Simulation summary

(11-20) ilmenite MgSnO3 surface, t_film = 5.2 Å by PBE+D3 → E_vac − E_CBM 4.77 eV
(0001) β-Si3N4 surface, t_film = 4.4 Å by optB88-vdW → E_vac − E_CBM 4.84 eV [experiment: Si3N4 (amorphous): electron affinity = 2 eV]